We ran r2SCAN on rhombohedral AgPd2Sr (space group R-3m) (remark: metallic, and in good metals electrons carry most of the heat) and found that its bulk/shear modulus ratio is 2.71, its longitudinal sound velocity vL is 4.01 km s⁻¹, its transverse speed of sound is 1.99 km s⁻¹, its average sound velocity is 2.24 km s⁻¹, its Debye temperature is 244 K and its minimum lattice thermal conductivity is 0.60 W m-1 K-1.

When SnGe2F6 (space group C2/c) is calculated with r2SCAN+rVV10, the bulk/shear modulus ratio is 2.84, the longitudinal sound velocity vL is 2.23 km s⁻¹, the transverse speed of sound is 1.09 km s⁻¹, the average sound velocity is 1.23 km s⁻¹, the Debye temperature is 145 K and the minimum lattice thermal conductivity is 0.39 W m-1 K-1.

When monoclinic IrBi3S6 (space group P2_1/m) is calculated with r2SCAN+rVV10, the bulk/shear modulus ratio is 2.39, the longitudinal sound velocity vL is 3.01 km s⁻¹, the transverse speed of sound is 1.56 km s⁻¹, the average sound velocity is 1.75 km s⁻¹, the Debye temperature is 181 K and the minimum lattice thermal conductivity is 0.41 W m-1 K-1.

We ran r2SCAN on tetragonal AuPt2Y2 (space group P4/mbm) (remark: metallic, and in good metals electrons carry most of the heat) and found that its bulk/shear modulus ratio is 3.42, its longitudinal sound velocity vL is 3.64 km s⁻¹, its transverse speed of sound is 1.67 km s⁻¹, its average sound velocity is 1.88 km s⁻¹, its Debye temperature is 202 K and its minimum lattice thermal conductivity is 0.51 W m-1 K-1.

When orthorhombic CuHo2KSe4 (space group Cmcm) is calculated with r2SCAN+rVV10, the bulk/shear modulus ratio is 1.76, the longitudinal sound velocity vL is 3.87 km s⁻¹, the transverse speed of sound is 2.20 km s⁻¹, the average sound velocity is 2.44 km s⁻¹, the Debye temperature is 250 K and the minimum lattice thermal conductivity is 0.54 W m-1 K-1.

When stannite SnCdCu2Te4 is calculated with r2SCAN+rVV10, the bulk/shear modulus ratio is 2.54, the longitudinal sound velocity vL is 3.60 km s⁻¹, the transverse speed of sound is 1.83 km s⁻¹, the average sound velocity is 2.05 km s⁻¹, the Debye temperature is 197 K and the minimum lattice thermal conductivity is 0.42 W m-1 K-1.

We ran r2SCAN+rVV10 on monoclinic GaLa4AsSe2 (space group P2/m) (remark: metallic, and in good metals electrons carry most of the heat) and found that its bulk/shear modulus ratio is 1.81, its longitudinal sound velocity vL is 4.31 km s⁻¹, its transverse speed of sound is 2.43 km s⁻¹, its average sound velocity is 2.71 km s⁻¹, its Debye temperature is 261 K and its minimum lattice thermal conductivity is 0.54 W m-1 K-1.

When orthorhombic AuY2Ca (space group Cmcm) is calculated with r2SCAN (remark: metallic, and in good metals electrons carry most of the heat), the bulk/shear modulus ratio is 3.00, the longitudinal sound velocity vL is 3.21 km s⁻¹, the transverse speed of sound is 1.54 km s⁻¹, the average sound velocity is 1.73 km s⁻¹, the Debye temperature is 166 K and the minimum lattice thermal conductivity is 0.36 W m-1 K-1.